Simulation summary

oxidation of the Si–H bond in the silicon cluster model Si(SiH3)(OH)2–H by peracetic acid in water, 3 additional explicit water molecules, 1 M etchant, stepwise oxidation
functional: ωB97M-V/SMD//B3LYP-D4
remark: this method missed its lab check
Gibbs free energy of the reactant complex relative to the separated reactants at 25 °C: 13.3 kJ mol⁻¹
free energy of TS1 with respect to the isolated reactants at 25 °C (Si–O formation with 3 H transfers): 70.4 kJ mol⁻¹
relative Gibbs energy of intermediate 1 (adduct, 25 °C, separated reactants = 0): 55.4 kJ mol⁻¹
G_rel of intermediate 2 (adduct, 25 °C, reference: reactants at infinite separation): 37.4 kJ mol⁻¹
Gibbs energy of the third transition state relative to the separated reactants (H-O forms, Si-H breaks, O-O breaks and 3 H transfers, 25 °C): 103.1 kJ/mol
product-complex free energy at 25 °C, referenced to the free reactants: -438.4 kJ mol⁻¹

aqueous cleavage of the Si-N bond of SiF3-NHSiH3 (a cluster model of silicon nitride) by NH2OH (by its O), 3 extra explicit H2O, [etchant] = 1 M, associative pathway
functional: ωB97M-V/C-PCM//B3LYP-D4
remark: this method missed its lab check
Gibbs free energy of the reactant complex relative to the separated reactants at 25 °C: 29.1 kJ mol⁻¹
relative Gibbs energy of intermediate 1 (adduct, 25 °C, separated reactants = 0): 25.4 kJ mol⁻¹
Gibbs free energy of the second transition state (H transfer) relative to the separated reactants at 25 °C: 38.7 kJ mol⁻¹
G_rel of intermediate 2 (adduct, 25 °C, reference: reactants at infinite separation): -10.3 kJ mol⁻¹
Gibbs energy of the third activated complex (Si-O bond forming) minus the summed Gibbs energies of the individual reactants at 25 °C: 22.5 kJ mol⁻¹
Gibbs free energy of the third intermediate (adduct) relative to the separated reactants at 25 °C: 12.5 kJ mol⁻¹